Task: estimate the DD-RSH-CAM with spin-orbit coupling result for LuGeSe₃ (R3̄).
Answer: calculated energy gap 2.36 eV

Q: What does r2SCAN give for MnCo₂H₃ (I4₁/amd)?
A: The largest local moment is 2.86 μ_B, the saturation magnetisation μ_0M_s is 1.75 T, the absolute spin polarisation at the Fermi level is 21 % and the E(lowest non-FM order) − E(FM) is 52 meV per magnetic atom.

Q: What does r2SCAN+rVV10 give for 2H-tantalum disulphide (P6₃/mmc)?
A: The volumetric mass density is 6.96 g/cm^3, the decomposition energy (negative if stable) is -18 meV atom⁻¹ and the E_coh is 6.05 eV per atom.
Experimentally, it has a density of 6.86 g/cm³ (hexagonal). Experimentally, TaS2 (phase not stated) has a cohesive energy of 5.87 eV per atom.

Q: What does PBE give for MnFe3B4 (Pmc21)?
A: The largest local moment is 1.81 μ_B, the saturation magnetisation μ_0M_s is 0.98 T, the absolute spin polarisation at the Fermi level is 61 % and the E(lowest non-FM order) − E(FM) is 9 meV per magnetic atom.

Q: What does HSE06 give for Cs₂LiInF₆ (P6₃mc)?
A: The calculated energy gap is 7.67 eV.

Task: estimate the PBE result for Y₂CrTe₄ (Fd3̄m).
Answer: volumetric mass density 5.13 g/cm^3, decomposition energy (negative if stable) 158 meV atom⁻¹, E_coh 4.09 eV per atom and electronic DOS g(E_F) 0.76 per eV per atom

Task: estimate the HSEsol result for RbAuBrCl2 (I4/mmm).
Answer: calculated minimum vertical gap between the valence and conduction bands 1.47 eV, calculated band gap with SOC 1.41 eV, volumetric mass density 4.73 g/cm^3 and decomposition energy (negative if stable) 22 meV atom⁻¹

Q: What does r2SCAN give for LaRu₃Ge₂ (P6/mmm)?
A: The E_form is -0.46 eV per atom.

Task: estimate the G0W0 from r2SCAN result for BaBeSiO₄ (P6₃).
Answer: calculated minimum direct gap minus fundamental gap from G0W0, excluding exciton binding 0.13 eV

Task: estimate the r2SCAN result for LaAg2 (Imma).
Answer: E_form -0.30 eV per atom

Task: estimate the r2SCAN+U result for Ag3V2F14 (R-3) (remark: the magnetic order is undecided).
Answer: net magnetic moment μ 0.05 Bohr magnetons per atom

Task: estimate the PBE result for WO2Cl2 (Pnma).
Answer: net magnetic moment μ 0.00 Bohr magnetons per atom